With PBE, we obtain for Nb3VC3Si (space group P3m1) (-3% uniaxial strain along [1-100]) an atomic volume of 12 Å3/atom.
With PBEsol, we obtain for rhombohedral Nb2TaZrN4 (space group R-3m) (at 4 GPa) an atomic volume of 11 Å3/atom.
With PET-OMat-S (machine-learned potential), we obtain for CsKHfF6 (space group P3m1) (-2.4% biaxial strain in the (0001) plane) an atomic volume of 19 Å3/atom.
Calculations on tetragonal CuCdCl4 (space group I-4) with PBEsol yield an atomic volume of 27 Å3/atom.
Calculations on tetragonal Co6GeSi (space group P4/mmm) with PET-OMat-S (machine-learned potential) yield an atomic volume of 11 Å3/atom.
Calculations on tetragonal Sn3CdS4 (space group P4mm) with LDA yield an atomic volume of 23 Å3/atom.
With r2SCAN, we obtain for cubic ScK2BO4 (space group F-43m) an atomic volume of 15 Å3/atom.
Calculations on rhombohedral NbVMn2O6 (space group R3) with MACE-MPA-0 (machine-learned potential) (remark: not the ground state) yield an atomic volume of 12 Å3/atom.